Simulation summary

r2SCAN+rVV10 gives H2 adsorbed on a full inhibitor layer of 3-hexyne (bound by hexyne → C6H9* + ½ H2; 2.7 per nm²) on bare Cu(111) surface (slab cell with a surface area of 1.48 nm²) a change in the cell's dipole moment on adsorption (positive if its positive end points outward) of 0.00 e Å, a change in work function on adsorption of 0.00 eV, a zero-point correction to the adsorption energy of 0.07 eV and a harmonic entropy of adsorption (250 °C, 1 bar) of -84 J/(mol K).

HSE06-D3(BJ)//r2SCAN+rVV10 predicts that the reaction [C2H5O]* + MoO2Cl2 → Cl* + [C2H5O]MoO2Cl at a full inhibitor layer of ethanol (bound by EtOH + OH* → C2H5O* + H2O; 3.4 per nm²) on amorphous WO3 with an OH density of 4.1 nm⁻², as a model of native W oxide (slab cell with a surface area of 1.46 nm²) (remark: not checked against measurements; one patch of a glass that a learned potential made) has a reaction energy (from the separated reactants to the separated products) of 1.24 eV.